Computed values

According to harmonic transition-state theory on rev-vdW-DF2, CH2CC* → CHCC* + H* on Mo(110) (remark: this method missed its lab check on barriers) has a log₁₀ of the forward rate constant k_f (s⁻¹) at 200 °C of 8.1, a log₁₀ of the forward rate constant k_f (s⁻¹) at 300 °C of 8.9, a log₁₀ of the forward rate constant k_f (s⁻¹) at 400 °C of 9.5 and a 300 °C reverse rate constant per site at unit coverages, log10(k/s⁻¹) of 4.6.
At the HSEsol level, Ti at the Hf position (Ti_Hf) in monoclinic HfO2 (charge-state-specific ground-state geometry) (remark: not checked against measurements) shows a minimum principal component of the elastic dipole tensor for q = 0 (positive = expansive) of -10.2 eV, a middle principal value of the elastic dipole tensor P_ij at q = 0 (positive = expands the crystal) of -7.1 eV and an elastic dipole tensor, max. principal value (q = 0, > 0 for expansion) of -5.3 eV.
At the HSE06 hybrid DFT level, Cl on O's site in amorphous In-Ga oxide (In:Ga = 1:2) (at an O site originally bonded to Ga at 1.83 Å, In at 2.06 Å, In at 2.15 Å) (remark: a learned potential made the glass; not checked against measurements; one site in one model) shows a reaction energy ΔE for V_O (charge 0) + ½Cl2 → filled site (charge +1) with E_F at the conduction band minimum (negative if favourable) of -0.94 eV and a reaction energy ΔE for V_O (charge +2) + ½Cl2 → filled site (charge +1) with E_F at the conduction band minimum (negative if favourable) of -1.30 eV.
According to r2SCAN+rVV10, a 4-atom Re cluster on monolayer WSe2 (lowest form found, unreacted with the surface) (remark: this method missed its lab check) has a formation energy per metal atom (reference: bulk metal) of 4.23 eV and an E_b = (E_slab + n E_atom − E_cluster/slab)/n of 3.73 eV.
At the PBEsol on rescaled r2SCAN geometries level, a free-standing 0.95 nm diameter [100] nanowire of RuAl (Pm-3m) (16 atoms per repeat, as Al8Ru8) (remark: functionals differ widely on its moments) shows a largest local magnetic moment on any atom of 0.29 μB, an algebraically smallest magnetic moment on any atom (largest moment defined as positive) of 0.00 μB and a summed site magnetic moments Σm_i per 16-atom cell of 0.64 μB.
According to r2SCAN+rVV10, the reaction BuSH → SBu* + H* (by S-H scission, opening one of the surface's Si-O bonds; BuSH = butanethiol) on SiO2(101) (α-cristobalite, OCH3 coverage 4.9 nm⁻²) (1.63 nm² supercell) has a q_Bader of the reacting Si atom at the transition state of 3.18 e, a q_Bader of the reacting O atom at the transition state of -1.50 e, a q_Bader of the reacting S atom at the transition state of -0.68 e and a q_Bader of the reacting H atom at the transition state of 0.61 e.
According to PBEsol on r2SCAN geometries, Zn diffusing by the vacancy mechanism in cubic intermetallic NiAl (Pm-3m) (occupying the Ni lattice site, associated with a missing Ni atom) (remark: the same calculation in r2SCAN missed its lab check; an upper bound) has an extrinsic diffusion activation energy (fixed vacancy concentration) of 2.65 eV.
According to PBE0-D3(BJ), the gas-phase reaction AsH → As + H has a d(As-H) to the leaving ligand in the reactant of 1.528 Å, a cumulative Wiberg-Mayer bond order of the leaving ligand to the remaining fragment of 1.00, a relaxed bond force constant k_relaxed for the bond that dissociates of 274 N/m, a net Bader charge on the leaving group in the reactant of -0.28 e and a non-ZPE-corrected dissociation energy to fragments in their unrelaxed geometries of 278 kJ mol⁻¹.
According to transition-state theory on PBE0-D3(BJ)//ωB97M-V, the gas-phase reaction S(OEt)2 → S(OH)(OEt) + C2H4 (remark: not checked against measurements) has a common logarithm of the unimolecular rate coefficient in the high-pressure limit (s⁻¹), 200 °C of -11.6, a common logarithm of the unimolecular rate coefficient in the high-pressure limit (s⁻¹), 300 °C of -7.1 and a common logarithm of the unimolecular rate coefficient in the high-pressure limit (s⁻¹), 400 °C of -4.0.
At the DFT (PBEsol) level, the band of the bend of OH bonded to Zr (3 modes per cell) on hydroxylated monoclinic ZrO2(-111), with 2.3 terminal OH, 2.3 bridging OH and 2.3 H2O per nm² (1.3 nm² cell) (remark: not checked against measurements; rough, from few k-points) shows an in-plane infrared intensity I_x + I_y per cell of 350 km/mol.
At the HISS level, interstitial O in amorphous In-Ga oxide (In:Ga = 2:1) (at a site where it rests at charge 0 as a peroxide ion, with O bonded to In at 2.14 Å, In at 2.15 Å, and O bonded to In at 2.27 Å, In at 2.28 Å, In at 2.63 Å) (remark: a learned potential made the glass; not checked against measurements, and a related check on crystals missed; one site in one model; includes a lasting rearrangement of the glass) shows a (0/−2) charge transition level below the CBM of 0.88 eV and a (0/−2) charge transition level above the VBM of 2.37 eV.
According to PBEsol ΔSCF on r2SCAN+rVV10 geometries, a Cl atom (bonded to Al, and to Al of the surface) of intact adsorbed AlMe2Cl on clean a-Al2O3 slab (at a coverage of 0.90/nm²) (remark: not checked against measurements; one small patch, and a learned potential made the glass; at best metastable, as a reacted form is lower) has a core-level Cl 2p3/2 binding-energy shift (relative to Cl bonded to Al in gaseous AlMe2Cl) of 0.04 eV.